Simulation summary

D019 Mn$_{3}$Ga in P6$_{3}$/mmc, no. 194 was studied in r2SCAN meta-GGA, where its bulk modulus equals 85 GPa.